First-principles data

HSE12s predicts that BaSe [P63/mmc] has a calculated band gap of 2.43 eV. In the lab, BaSe (Fm-3m) shows a band gap of 3.7 eV.

HSE gives SrCsCO3F [No. 187] (-2% isotropic strain within the (11-20) plane) a calculated band gap of 6.08 eV.